Ca2PdZn3Ga4 (space group P-4m2); DFT (r2SCAN); bulk modulus: 70 GPa